First-principles data

With r2SCAN meta-GGA, we obtain for B₆Ni₃Y₂ (space group Cmmm) a Drude plasma frequency of 3.27 eV, a √⟨v_F²⟩ of 3.72 ×10⁵ m/s, a λ × ρ_0 of 18.8 ×10⁻¹⁶ Ω m², a minimum plasma energy ħω_p of 2.72 eV, a largest intraband plasma frequency of 3.59 eV and a resistivity–mean free path product along the best axis of 16.3 ×10⁻¹⁶ Ω m². With r2SCAN meta-GGA, we obtain for Ag₂Zn (space group I4/mmm) a Drude plasma frequency of 8.92 eV, a √⟨v_F²⟩ of 13.2 ×10⁵ m/s, a λ × ρ_0 of 8.58 ×10⁻¹⁶ Ω m², a minimum plasma energy ħω_p of 8.89 eV, a largest intraband plasma frequency of 8.98 eV and a resistivity–mean free path product along the best axis of 8.27 ×10⁻¹⁶ Ω m². Calculations on As₄HfNi₄V₂ (space group Pm) with r2SCAN meta-GGA yield a Drude plasma frequency of 1.13 eV, a √⟨v_F²⟩ of 1.46 ×10⁵ m/s, a λ × ρ_0 of 61.3 ×10⁻¹⁶ Ω m², a minimum plasma energy ħω_p of 0.56 eV, a largest intraband plasma frequency of 1.43 eV and a resistivity–mean free path product along the best axis of 41.5 ×10⁻¹⁶ Ω m². With r2SCAN meta-GGA, we obtain for La2Pt3Ga5 (space group Ibam) a Drude plasma frequency of 2.61 eV, a √⟨v_F²⟩ of 3.12 ×10⁵ m/s, a λ × ρ_0 of 25.3 ×10⁻¹⁶ Ω m², a minimum plasma energy ħω_p of 2.33 eV, a largest intraband plasma frequency of 3.07 eV and a resistivity–mean free path product along the best axis of 19.1 ×10⁻¹⁶ Ω m². Calculations on Ga₃Ge₂RhY₃ (space group P6̄2m) with r2SCAN meta-GGA yield a Drude plasma frequency of 2.88 eV, a √⟨v_F²⟩ of 5.10 ×10⁵ m/s, a λ × ρ_0 of 31.6 ×10⁻¹⁶ Ω m², a minimum plasma energy ħω_p of 2.71 eV, a largest intraband plasma frequency of 3.20 eV and a resistivity–mean free path product along the best axis of 23.2 ×10⁻¹⁶ Ω m². With r2SCAN meta-GGA, we obtain for Cu₈Mn (space group I4/mmm) a Drude plasma frequency of 5.48 eV, a √⟨v_F²⟩ of 5.94 ×10⁵ m/s, a λ × ρ_0 of 10.5 ×10⁻¹⁶ Ω m², a minimum plasma energy ħω_p of 5.19 eV, a largest intraband plasma frequency of 6.02 eV and a resistivity–mean free path product along the best axis of 9.17 ×10⁻¹⁶ Ω m². Calculations on Ag₅GaY₆ (space group Cmmm) with r2SCAN meta-GGA yield a Drude plasma frequency of 3.18 eV, a √⟨v_F²⟩ of 3.95 ×10⁵ m/s, a λ × ρ_0 of 20.6 ×10⁻¹⁶ Ω m², a minimum plasma energy ħω_p of 2.98 eV, a largest intraband plasma frequency of 3.34 eV and a resistivity–mean free path product along the best axis of 18.9 ×10⁻¹⁶ Ω m². With r2SCAN meta-GGA, we obtain for CaSn₃ (space group P4mm) a Drude plasma frequency of 4.06 eV, a √⟨v_F²⟩ of 8.51 ×10⁵ m/s, a λ × ρ_0 of 28.0 ×10⁻¹⁶ Ω m², a minimum plasma energy ħω_p of 3.40 eV, a largest intraband plasma frequency of 4.35 eV and a resistivity–mean free path product along the best axis of 24.9 ×10⁻¹⁶ Ω m². With r2SCAN meta-GGA, we obtain for Ca₂OSc₂Si₂ (space group I4/mmm) a Drude plasma frequency of 1.32 eV, a √⟨v_F²⟩ of 3.78 ×10⁵ m/s, a λ × ρ_0 of 117 ×10⁻¹⁶ Ω m², a minimum plasma energy ħω_p of 1.09 eV, a largest intraband plasma frequency of 1.43 eV and a resistivity–mean free path product along the best axis of 102 ×10⁻¹⁶ Ω m². Calculations on Al₂Fe₁₅Y₂ (space group R3̄m) with r2SCAN meta-GGA yield a Drude plasma frequency of 3.25 eV, a √⟨v_F²⟩ of 3.05 ×10⁵ m/s, a λ × ρ_0 of 18.1 ×10⁻¹⁶ Ω m², a minimum plasma energy ħω_p of 3.12 eV, a largest intraband plasma frequency of 3.49 eV and a resistivity–mean free path product along the best axis of 17.3 ×10⁻¹⁶ Ω m². With r2SCAN meta-GGA, we obtain for Zn3GaAl (space group C2/m) a Drude plasma frequency of 6.84 eV, a √⟨v_F²⟩ of 10.4 ×10⁵ m/s, a λ × ρ_0 of 11.8 ×10⁻¹⁶ Ω m², a minimum plasma energy ħω_p of 6.60 eV, a largest intraband plasma frequency of 7.27 eV and a resistivity–mean free path product along the best axis of 10.5 ×10⁻¹⁶ Ω m². Calculations on YbPdSb (space group Pnma) with r2SCAN meta-GGA yield a Drude plasma frequency of 2.78 eV, a √⟨v_F²⟩ of 2.80 ×10⁵ m/s, a λ × ρ_0 of 18.9 ×10⁻¹⁶ Ω m², a minimum plasma energy ħω_p of 2.36 eV, a largest intraband plasma frequency of 3.46 eV and a resistivity–mean free path product along the best axis of 11.9 ×10⁻¹⁶ Ω m². Calculations on BiIn₂ (space group Fmmm) with r2SCAN+rVV10 yield a Drude plasma frequency of 8.11 eV, a √⟨v_F²⟩ of 13.1 ×10⁵ m/s, a λ × ρ_0 of 10.3 ×10⁻¹⁶ Ω m², a minimum plasma energy ħω_p of 7.21 eV, a largest intraband plasma frequency of 8.67 eV and a resistivity–mean free path product along the best axis of 8.80 ×10⁻¹⁶ Ω m². With r2SCAN meta-GGA, we obtain for YBi2RuO8 (space group Cmmm) a Drude plasma frequency of 1.64 eV, a √⟨v_F²⟩ of 3.68 ×10⁵ m/s, a λ × ρ_0 of 74.8 ×10⁻¹⁶ Ω m², a minimum plasma energy ħω_p of 1.14 eV, a largest intraband plasma frequency of 2.12 eV and a resistivity–mean free path product along the best axis of 57.3 ×10⁻¹⁶ Ω m². With r2SCAN meta-GGA, we obtain for Cr₃Pt₅ (space group Cmmm) a Drude plasma frequency of 4.60 eV, a √⟨v_F²⟩ of 3.75 ×10⁵ m/s, a λ × ρ_0 of 9.87 ×10⁻¹⁶ Ω m², a minimum plasma energy ħω_p of 4.46 eV, a largest intraband plasma frequency of 4.76 eV and a resistivity–mean free path product along the best axis of 9.53 ×10⁻¹⁶ Ω m². With r2SCAN meta-GGA, we obtain for P₄V₆Zr (space group P6̄m2) a Drude plasma frequency of 2.02 eV, a √⟨v_F²⟩ of 2.13 ×10⁵ m/s, a λ × ρ_0 of 28.8 ×10⁻¹⁶ Ω m², a minimum plasma energy ħω_p of 1.76 eV, a largest intraband plasma frequency of 2.46 eV and a resistivity–mean free path product along the best axis of 21.4 ×10⁻¹⁶ Ω m². Calculations on Ca₂Ge₃Pt₄Zr (space group P4̄m2) with r2SCAN meta-GGA yield a Drude plasma frequency of 3.05 eV, a √⟨v_F²⟩ of 3.60 ×10⁵ m/s, a λ × ρ_0 of 21.3 ×10⁻¹⁶ Ω m², a minimum plasma energy ħω_p of 2.79 eV, a largest intraband plasma frequency of 3.17 eV and a resistivity–mean free path product along the best axis of 19.1 ×10⁻¹⁶ Ω m². Calculations on P₂SSc₄Se (space group I4̄m2) with r2SCAN meta-GGA yield a Drude plasma frequency of 4.41 eV, a √⟨v_F²⟩ of 6.16 ×10⁵ m/s, a λ × ρ_0 of 16.3 ×10⁻¹⁶ Ω m², a minimum plasma energy ħω_p of 3.50 eV, a largest intraband plasma frequency of 4.80 eV and a resistivity–mean free path product along the best axis of 14.1 ×10⁻¹⁶ Ω m². With r2SCAN meta-GGA, we obtain for Ag₅Au₄Sn (space group C2/m) a Drude plasma frequency of 6.87 eV, a √⟨v_F²⟩ of 10.7 ×10⁵ m/s, a λ × ρ_0 of 11.7 ×10⁻¹⁶ Ω m², a minimum plasma energy ħω_p of 6.29 eV, a largest intraband plasma frequency of 7.35 eV and a resistivity–mean free path product along the best axis of 9.81 ×10⁻¹⁶ Ω m². With r2SCAN meta-GGA, we obtain for SSbSc₄Se₂ (space group P2/m) a Drude plasma frequency of 3.52 eV, a √⟨v_F²⟩ of 4.52 ×10⁵ m/s, a λ × ρ_0 of 19.2 ×10⁻¹⁶ Ω m², a minimum plasma energy ħω_p of 2.99 eV, a largest intraband plasma frequency of 3.86 eV and a resistivity–mean free path product along the best axis of 16.2 ×10⁻¹⁶ Ω m². Calculations on Mg3Ir3CuGa2 (space group P-62m) with r2SCAN meta-GGA yield a Drude plasma frequency of 5.06 eV, a √⟨v_F²⟩ of 7.39 ×10⁵ m/s, a λ × ρ_0 of 15.0 ×10⁻¹⁶ Ω m², a minimum plasma energy ħω_p of 4.72 eV, a largest intraband plasma frequency of 5.22 eV and a resistivity–mean free path product along the best axis of 14.0 ×10⁻¹⁶ Ω m². Calculations on Cr₅Ir₆Ni (space group Immm) with r2SCAN meta-GGA yield a Drude plasma frequency of 3.18 eV, a √⟨v_F²⟩ of 2.53 ×10⁵ m/s, a λ × ρ_0 of 13.8 ×10⁻¹⁶ Ω m², a minimum plasma energy ħω_p of 2.64 eV, a largest intraband plasma frequency of 3.81 eV and a resistivity–mean free path product along the best axis of 9.93 ×10⁻¹⁶ Ω m². With r2SCAN meta-GGA, we obtain for In₂Ti (space group P4/mmm) a Drude plasma frequency of 4.87 eV, a √⟨v_F²⟩ of 6.44 ×10⁵ m/s, a λ × ρ_0 of 14.4 ×10⁻¹⁶ Ω m², a minimum plasma energy ħω_p of 3.77 eV, a largest intraband plasma frequency of 5.34 eV and a resistivity–mean free path product along the best axis of 12.0 ×10⁻¹⁶ Ω m². With r2SCAN+rVV10, we obtain for CoLa₂SbZn (space group P4/mmm) a Drude plasma frequency of 2.76 eV, a √⟨v_F²⟩ of 4.74 ×10⁵ m/s, a λ × ρ_0 of 33.0 ×10⁻¹⁶ Ω m², a minimum plasma energy ħω_p of 2.67 eV, a largest intraband plasma frequency of 2.80 eV and a resistivity–mean free path product along the best axis of 31.3 ×10⁻¹⁶ Ω m². With r2SCAN meta-GGA, we obtain for ZrPd7Al2 (space group I4/mmm) a Drude plasma frequency of 3.46 eV, a √⟨v_F²⟩ of 4.43 ×10⁵ m/s, a λ × ρ_0 of 22.3 ×10⁻¹⁶ Ω m², a minimum plasma energy ħω_p of 2.16 eV, a largest intraband plasma frequency of 3.95 eV and a resistivity–mean free path product along the best axis of 17.5 ×10⁻¹⁶ Ω m². With r2SCAN meta-GGA, we obtain for N₂Sc₃ (space group R3̄m) a Drude plasma frequency of 2.82 eV, a √⟨v_F²⟩ of 2.78 ×10⁵ m/s, a λ × ρ_0 of 19.2 ×10⁻¹⁶ Ω m², a minimum plasma energy ħω_p of 2.02 eV, a largest intraband plasma frequency of 3.14 eV and a resistivity–mean free path product along the best axis of 15.9 ×10⁻¹⁶ Ω m². With r2SCAN meta-GGA, we obtain for Ti6Rh2N (space group P21/c) a Drude plasma frequency of 2.66 eV, a √⟨v_F²⟩ of 2.15 ×10⁵ m/s, a λ × ρ_0 of 16.2 ×10⁻¹⁶ Ω m², a minimum plasma energy ħω_p of 2.48 eV, a largest intraband plasma frequency of 2.97 eV and a resistivity–mean free path product along the best axis of 13.3 ×10⁻¹⁶ Ω m². Calculations on MgScZr₂ (space group Pmm2) with r2SCAN meta-GGA yield a Drude plasma frequency of 2.68 eV, a √⟨v_F²⟩ of 2.95 ×10⁵ m/s, a λ × ρ_0 of 21.4 ×10⁻¹⁶ Ω m², a minimum plasma energy ħω_p of 1.89 eV, a largest intraband plasma frequency of 3.60 eV and a resistivity–mean free path product along the best axis of 12.5 ×10⁻¹⁶ Ω m². With r2SCAN+rVV10, we obtain for BiS₃Ti (space group Pnma) a Drude plasma frequency of 0.71 eV, a √⟨v_F²⟩ of 1.37 ×10⁵ m/s, a λ × ρ_0 of 155 ×10⁻¹⁶ Ω m², a minimum plasma energy ħω_p of 0.47 eV, a largest intraband plasma frequency of 1.02 eV and a resistivity–mean free path product along the best axis of 87.4 ×10⁻¹⁶ Ω m². With r2SCAN meta-GGA, we obtain for Ag₅Ca₆Ga (space group Cmmm) a Drude plasma frequency of 4.44 eV, a √⟨v_F²⟩ of 5.41 ×10⁵ m/s, a λ × ρ_0 of 14.9 ×10⁻¹⁶ Ω m², a minimum plasma energy ħω_p of 4.01 eV, a largest intraband plasma frequency of 5.10 eV and a resistivity–mean free path product along the best axis of 12.2 ×10⁻¹⁶ Ω m². Calculations on InRu₄Zr₅ (space group P4/mmm) with r2SCAN meta-GGA yield a Drude plasma frequency of 2.47 eV, a √⟨v_F²⟩ of 3.84 ×10⁵ m/s, a λ × ρ_0 of 33.9 ×10⁻¹⁶ Ω m², a minimum plasma energy ħω_p of 2.11 eV, a largest intraband plasma frequency of 2.64 eV and a resistivity–mean free path product along the best axis of 31.6 ×10⁻¹⁶ Ω m². With r2SCAN meta-GGA, we obtain for Al₃ZnZr₂ (space group P6₃/mmc) a Drude plasma frequency of 2.83 eV, a √⟨v_F²⟩ of 3.17 ×10⁵ m/s, a λ × ρ_0 of 22.3 ×10⁻¹⁶ Ω m², a minimum plasma energy ħω_p of 2.53 eV, a largest intraband plasma frequency of 3.34 eV and a resistivity–mean free path product along the best axis of 17.2 ×10⁻¹⁶ Ω m².